Computed values

r2SCAN+D4 predicts that α-gallium oxyhydroxide has a density of 5.26 g/cc and an energy relative to competing phases of -17 meV atom⁻¹. In experiments on it, the density is 5.23 g/cm³ (orthorhombic, 298 K).

r2SCAN+rVV10 predicts that lutetium(III) selenide (#62) has a density of 8.49 g/cc, an energy relative to competing phases of 59 meV atom⁻¹ and a cohesive energy per atom of 5.49 eV per atom.

r2SCAN gives LiCaP (P63/mmc) a density of 2.24 g/cc, an energy relative to competing phases of 25 meV atom⁻¹ and a cohesive energy per atom of 3.52 eV per atom.

r2SCAN+U predicts that Ni9O8F2 (#166) has a density of 6.35 g/cc and an energy relative to competing phases of 19 meV atom⁻¹.

r2SCAN+rVV10 predicts that LaTiF7 (#59) has a density of 4.69 g/cc, an energy relative to competing phases of 29 meV atom⁻¹ and a cohesive energy per atom of 5.74 eV per atom.

r2SCAN gives Ti2Cd (#139) a density of 6.34 g/cc, an energy relative to competing phases of -26 meV atom⁻¹, a cohesive energy per atom of 3.56 eV per atom and a DOS at the Fermi level of 0.56 per eV per atom.

r2SCAN+U predicts that strontium manganite (#15) has a density of 5.07 g/cc and an energy relative to competing phases of 45 meV atom⁻¹.

r2SCAN gives LaAg3O4 (#223) a density of 7.64 g/cc, a cohesive energy per atom of 4.23 eV per atom and a DOS at the Fermi level of 0.383 per eV per atom.

r2SCAN gives Os2FeSi (#225) a density of 14.94 g/cc, an energy relative to competing phases of 39 meV atom⁻¹, a cohesive energy per atom of 6.56 eV per atom and a DOS at the Fermi level of 0.55 per eV per atom.

r2SCAN predicts that Ca13Ni6 (#204) has a density of 2.59 g/cc, a cohesive energy per atom of 2.89 eV per atom and a DOS at the Fermi level of 0.485 per eV per atom.

r2SCAN predicts that BaMn2Sn2 (I4/mmm) has a density of 6.06 g/cc, an energy relative to competing phases of -19 meV atom⁻¹, a cohesive energy per atom of 3.44 eV per atom and a DOS at the Fermi level of 0.14 per eV per atom.

r2SCAN+U+rVV10 gives MgMn3NCl5 (#2) a density of 3.29 g/cc.

PBE gives In6WO12 (#148) a density of 7.28 g/cc, an energy relative to competing phases of 27 meV atom⁻¹ and a cohesive energy per atom of 4.80 eV per atom.

r2SCAN+rVV10 predicts that Sr2OF2 (#62) has a density of 4.87 g/cc and a cohesive energy per atom of 5.38 eV per atom.

r2SCAN predicts that CsLi3Te2 (C2/m) has a density of 3.70 g/cc, an energy relative to competing phases of 17 meV atom⁻¹ and a cohesive energy per atom of 2.87 eV per atom.

r2SCAN+rVV10 predicts that thallous chloride (#129) has a density of 6.36 g/cc and a cohesive energy per atom of 3.01 eV per atom. In the lab, TlCl (Pm-3m) shows a density of 7.02 g/cm³ and a cohesive energy of 2.6 eV per atom.

r2SCAN gives La2CdAl3 (Pmma) a density of 5.60 g/cc, an energy relative to competing phases of 20 meV atom⁻¹, a cohesive energy per atom of 3.77 eV per atom and a DOS at the Fermi level of 0.56 per eV per atom.

r2SCAN predicts that Y2Rh2In (#127) has a density of 7.85 g/cc, a cohesive energy per atom of 5.11 eV per atom and a DOS at the Fermi level of 0.54 per eV per atom.

r2SCAN+rVV10 gives (Se6S2)(SeCl2)2 (P1) a density of 3.60 g/cc, an energy relative to competing phases of 68 meV atom⁻¹ and a cohesive energy per atom of 2.48 eV per atom.

r2SCAN gives Ca2EuNbO6 (R3) a density of 5.06 g/cc, an energy relative to competing phases of 23 meV atom⁻¹ and a cohesive energy per atom of 6.18 eV per atom.

r2SCAN gives inverse Heusler Fe2CoGe a density of 8.76 g/cc, an energy relative to competing phases of 47 meV atom⁻¹, a cohesive energy per atom of 4.58 eV per atom and a DOS at the Fermi level of 0.67 per eV per atom.

r2SCAN gives KGaTeO5 (#2) a density of 4.38 g/cc, an energy relative to competing phases of 9 meV atom⁻¹ and a cohesive energy per atom of 4.13 eV per atom.

r2SCAN gives YMnCo4 (#187) a density of 7.36 g/cc, a cohesive energy per atom of 4.50 eV per atom and a DOS at the Fermi level of 0.54 per eV per atom.

r2SCAN predicts that Ta3Ir3Ge2C (#193) has a density of 16.20 g/cc, an energy relative to competing phases of 323 meV atom⁻¹, a cohesive energy per atom of 7.09 eV per atom and a DOS at the Fermi level of 0.55 per eV per atom.

PBE gives Mo (Im-3m) a density of 10.09 g/cc, an energy relative to competing phases of 2 meV atom⁻¹, a cohesive energy per atom of 6.31 eV per atom and a DOS at the Fermi level of 0.61 per eV per atom. Experiment gives it a density of 10.2 g/cm³ (cubic) and a cohesive energy of 6.81 eV per atom (bcc).

r2SCAN predicts that ZrInGeTe (#129) has a density of 7.16 g/cc, a cohesive energy per atom of 4.20 eV per atom and a DOS at the Fermi level of 0.29 per eV per atom.

r2SCAN predicts that CaGdAu2 (Fm-3m) has a density of 10.49 g/cc, an energy relative to competing phases of 31 meV atom⁻¹, a cohesive energy per atom of 4.07 eV per atom and a DOS at the Fermi level of 0.61 per eV per atom.

r2SCAN+rVV10 gives K2LiLuF6 (#225) a density of 4.43 g/cc, an energy relative to competing phases of 38 meV atom⁻¹ and a cohesive energy per atom of 4.96 eV per atom.

r2SCAN gives lithium metagermanate (#36) a density of 3.53 g/cc, an energy relative to competing phases of 5 meV atom⁻¹ and a cohesive energy per atom of 4.72 eV per atom. Experimentally, it has a density of 3.53 g/cm³ (294 K).

r2SCAN+rVV10 predicts that SrNi4Sn2 (#140) has a density of 7.94 g/cc, an energy relative to competing phases of 19 meV atom⁻¹, a cohesive energy per atom of 4.38 eV per atom and a DOS at the Fermi level of 0.65 per eV per atom.

r2SCAN predicts that beryllium phosphide (#122) (treated as non-magnetic) has a density of 2.25 g/cc and a cohesive energy per atom of 3.97 eV per atom. Experiment gives Be3P2 (bixbyite, Ia-3) a density of 2.26 g/cm³.

r2SCAN gives chromium ditelluride (#227) a density of 6.21 g/cc, an energy relative to competing phases of 39 meV atom⁻¹, a cohesive energy per atom of 3.02 eV per atom and a DOS at the Fermi level of 0.43 per eV per atom.